- hexagonal CdAu5 (space group P-62m): r²SCAN lowest principal value of ρe-ph at 300 K from the r2SCAN functional 5.06 micro-ohm cm, maximum-to-minimum directional resistivity ratio from the r²SCAN functional 1.16, phonon-limited resistivity at 77 K from the Ziman formula (r2SCAN) 1.25 micro-ohm cm, temperature coefficient of resistivity (TCR) due to electron-phonon scattering at 300 K, calculated with r2SCAN 0.34 % per K, Drude relaxation time at 300 K (r2SCAN) 12.9 fs, intraband plasma energy at the r2SCAN level 8.25 eV
- tetragonal Fe2MgP2 (space group I4/mmm): r²SCAN heat of formation -0.45 eV/atom
- monoclinic ZnSr2O2I2 (space group C2/m): r²SCAN+rVV10 heat of formation -2.22 eV/atom
- tetragonal CaCrO4 (calcium chromate) (space group I4_1/a): HSE calculated electronic band gap 3.58 eV
- orthorhombic PbSnF4 (lead tin fluoride) (space group Pmmn): r²SCAN+rVV10 heat of formation -2.48 eV/atom
- monoclinic PtHgO2 (space group C2/m): optB86b-vdW mean atomic volume 15.1 Å³/atom
- trigonal bismuth phosphate: r²SCAN mass density 5.51 g cm⁻³, ΔE vs. competing phases 10 meV atom⁻¹, crystal binding energy relative to isolated atoms 4.92 eV/atom; vs measured: density = 5.534 g/cm³ (ximengite, X-ray)
- rhombohedral ScCsO2 (space group R3m): r²SCAN (remark: without LO-TO splitting) highest Γ-point phonon frequency 502 cm-1
- KSbTe2 (space group Fd-3m): r²SCAN+rVV10 min. optical phonon freq. 7 cm-1, max. Gamma-point phonon frequency (incl. LO/TO splitting) 159 cm-1
- orthorhombic AlPt2Fe3 (space group Cmmm): r²SCAN+rVV10 transport spin polarization 62 %, square root of the Fermi-surface average of v_F² 6.39 10⁵ m/s, smallest principal value of the plasma frequency tensor 5.48 eV, ρλ figure of merit 11.0 10⁻¹⁶ Ω m², product of bulk resistivity and mean free path along the most favourable axis 10.1 10⁻¹⁶ Ω m², resistivity × electron MFP, worst axis 12.1 10⁻¹⁶ Ω m²
- LiBH4 (space group P42/mnm): a learned potential, harmonic, on a structure that the potential relaxed and DFT didn't lowest Γ-point optical phonon frequency from a machine-learned potential (negative if imaginary) 167 cm-1, MLIP highest zone-center phonon frequency without the non-analytical correction 2479 cm-1, lowest cell-doubling zone-boundary phonon frequency (MLIP, imaginary modes shown as negative) 53 cm-1, MLIP minimum phonon frequency ω_min (negative if imaginary, otherwise 0) 0 cm-1, highest phonon frequency from a machine-learned interatomic potential 2480 cm-1, average phonon frequency from a machine-learning interatomic potential 1038 cm-1
- orthorhombic Ba3K3AsP2 (space group Cmcm): r²SCAN+rVV10 static dielectric constant ε0 20.8